Computed values

hexagonal BaAuSn [P-6m2] by PBEsol (remark: without LO-TO splitting) → ω_max(Γ) 136 cm-1
EuGa [C2/m] by PBEsol (remark: without LO-TO splitting) → ω_max(Γ) 160 cm-1
hexagonal Au5Al [P-62m] by EAM (force field) (remark: without LO-TO splitting) → ω_max(Γ) 215 cm-1
tetragonal TiMoSn [I4/mmm] by PBEsol (remark: without LO-TO splitting) → ω_max(Γ) 270 cm-1
Sn2Pt2SSe7 [Cm] by rVV10 (remark: without LO-TO splitting) → ω_max(Γ) 256 cm-1
tetragonal Ga2AlNP2 [I-4m2] by PET-OMat-S (machine-learned potential) (remark: without LO-TO splitting) → ω_max(Γ) 501 cm-1
monoclinic NbPtS2Se2 [Pm] by rVV10 (remark: without LO-TO splitting) → ω_max(Γ) 335 cm-1
tetragonal MoPt2Cu [P4/mmm] by PBEsol (remark: without LO-TO splitting) → ω_max(Γ) 243 cm-1
LaCuIn3 [I4mm] by PBEsol (remark: without LO-TO splitting) → ω_max(Γ) 222 cm-1
BaMgCu2 [P63/mmc] by PET-MAD-S 1.6 (machine-learned potential) (remark: without LO-TO splitting) → ω_max(Γ) 285 cm-1
orthorhombic HBiSe2O6 [Cmc21] by SevenNet-l3i5+D3(BJ) (machine-learned potential) (remark: without LO-TO splitting) → ω_max(Γ) 3630 cm-1
monoclinic PbBiO2F [P21/m] by SevenNet-l3i5 (machine-learned potential) (remark: without LO-TO splitting) → ω_max(Γ) 443 cm-1
CaSbO4 [P-1] by MACE-MPA-0 (machine-learned potential) (remark: without LO-TO splitting) → ω_max(Γ) 887 cm-1
monoclinic CuHgInTe3 [Cm] by PET-OMat-S (machine-learned potential) (remark: without LO-TO splitting) → ω_max(Γ) 164 cm-1
Fe2GeSi [P4/mmm] by PET-OMat-S (machine-learned potential) (remark: without LO-TO splitting) → ω_max(Γ) 414 cm-1
tetragonal HfTi3C2N2 [P4mm] by SevenNet-l3i5 (machine-learned potential) (remark: without LO-TO splitting) → ω_max(Γ) 654 cm-1
tetragonal IrAu2Zn5 [I4/mmm] by MACE-MPA-0 (machine-learned potential) (remark: without LO-TO splitting) → ω_max(Γ) 169 cm-1
orthorhombic InGa4P4Sb [Imm2] by PET-OMat-S+D3(BJ) (machine-learned potential) (remark: without LO-TO splitting) → ω_max(Γ) 378 cm-1
monoclinic FePt3Ga [C2/c] by SevenNet-0 (machine-learned potential) (remark: without LO-TO splitting) → ω_max(Γ) 211 cm-1
hexagonal CoCuSn2 [P-6m2] by r²SCAN (remark: without LO-TO splitting) → ω_max(Γ) 235 cm-1
monoclinic Cs4RhO4 [C2/m] by SevenNet-l3i5 (machine-learned potential) (remark: without LO-TO splitting) → ω_max(Γ) 598 cm-1
Cd5SSe2Te2 [Cm] by PBEsol (remark: without LO-TO splitting) → ω_max(Γ) 262 cm-1
tetragonal Al4PAs2Sb [I-42m] by MACE-MPA-0 (machine-learned potential) (remark: without LO-TO splitting) → ω_max(Γ) 382 cm-1
monoclinic Pb4Cd2S3Se3 [C2/m] by PET-OMat-S (machine-learned potential) (remark: without LO-TO splitting) → ω_max(Γ) 199 cm-1